With DFT-r2SCAN, we obtain for a freestanding sheet of PtSe<sub>2</sub> (+0.5% uniaxial strain in its plane, at right angles to a shortest lattice vector) a reciprocal of the direction-averaged inverse hole effective mass of 3.394 m_0, a strain energy E<sub>s</sub> of 0.220 meV atom⁻¹ and a 2D uniaxial stress σ (positive in tension) of 0.380 N/m.